DFT results

formula, system, functional, r(Mg-Cl) [angstrom], r(Mg-N) [angstrom], Cl–Mg–N interatomic angle [°]
gaseous MgCl(NEtMe)⁺, "doublet, cation of: chloro(ethylmethylamido)magnesium", ωB97X-D3(BJ), 2.135, 2.047, 173